{"formula": "vacancy-ordered double perovskite Cs2WCl6", "sg": "Fm-3m", "xc": "DFT (PBEsol)", "remark": "doubtful", "density of states within about 0.4 eV of the Fermi level [states/eV per atom]": 0.789}
{"formula": "Ta₃Zr₂", "sg": "R-3m", "case": "(0001) slab, 9.8 Å slab", "xc": "RPBE", "density of states within about 0.2 eV of the Fermi level [states/eV per atom]": 1.457}
{"formula": "Mo₂S₂SeTe", "sg": "P3m1", "case": "neutral missing tellurium atom (V_Te), 24-atom host supercell, chemical potentials taken from the elemental phases", "xc": "PBE+D2", "remark": "doubtful: it includes the strain energy of another functional's geometry", "formation energy [eV]": 1.47}
{"formula": "WSiC₂", "sg": "P6₃mc", "case": "neutral silicon self-interstitial (Siᵢ), 32-atom host supercell, chemical potentials taken from the elemental phases", "xc": "DFT (PBE)", "formation energy [eV]": 1.31}
{"formula": "ZrHf₂Se₆", "sg": "P-3m1", "case": "neutral missing zirconium atom (V_Zr), 36-atom host supercell, chemical potentials taken from the elemental phases", "xc": "MACE-MPA-0+D3(BJ) (machine-learned potential)", "formation energy [eV]": 7.42}
{"formula": "Ru₂FeMn₃As₃", "sg": "Amm2", "xc": "DFT-LDA", "remark": "doubtful: it includes the strain energy of another functional's geometry", "energy of mixing from MnFeAs and MnRuAs in the P-62m structure [meV/atom]": 3.531}
{"formula": "V₂Nb₃TaC₆", "sg": "C2/m", "case": "(100) slab, 9.2 Å slab", "xc": "DFT (PBEsol)", "work function [eV]": 4.20}
{"formula": "GaInSe₂", "sg": "P-3m1", "case": "free-standing 2D crystal, 2-layer slab", "xc": "PBE+D3", "calculated smallest direct gap [eV]": 1.177}
{"formula": "Zn₂CdMgS₄", "sg": "P3m1", "xc": "DFT (PBE)", "calculated widest gap near the Fermi level [eV]": 1.767, "calculated gap between filled and empty levels [eV]": 1.767}
{"formula": "Cs2MnHF5", "sg": "I4mm", "xc": "DFT (PBEsol)", "density [g/cm³]": 4.018, "mean distance to the nearest neighbour [Å]": 2.060, "lattice constant a [Å]": 6.284, "lattice constant c [Å]": 8.724, "mean distance from F to its nearest neighbour [Å]": 1.835, "mean distance from H to its nearest neighbour [Å]": 1.580}
{"formula": "Sc2InGaN4", "sg": "I4/mmm", "case": "Co substituting for Ga, 1 in 4", "xc": "SevenNet-0 (machine-learned potential)", "substitution energy [eV]": 1.56}
{"formula": "SnGe₄SeTe₄", "sg": "Cm", "case": "bismuth substituting for tellurium (Bi_Te) (site 1 of 4), 1-in-12 replacement", "xc": "DFT (PBEsol)", "remark": "doubtful", "lattice constant c [Å]": 17.52}
{"formula": "B₂NAs", "sg": "C2/m", "xc": "r2SCAN meta-GGA", "density of states within about 0.2 eV of the Fermi level [states/eV per atom]": 0.130}
{"formula": "A7 antimony", "case": "(0001) slab, 14.7 Å slab", "xc": "DFT (PBEsol)", "mean distance to the nearest neighbour [Å]": 2.914, "distance between the film's outermost nuclei [Å]": 12.63, "shortest distance between two atoms [Å]": 2.913}
{"formula": "HfGeW₂O₁₀", "sg": "Pmm2", "xc": "DFT (PBEsol)", "density [g/cm³]": 7.360, "mean distance to the nearest neighbour [Å]": 1.849, "lattice constant a [Å]": 3.731, "lattice constant b [Å]": 7.366, "lattice constant c [Å]": 6.393, "mean distance from Hf to its 7 nearest neighbours [Å]": 2.157}
{"formula": "NaKGe₇", "sg": "P3m1", "case": "(11-20) slab, 9.4 Å slab", "xc": "DFT (PBE)", "surface energy [J/m2]": 0.34}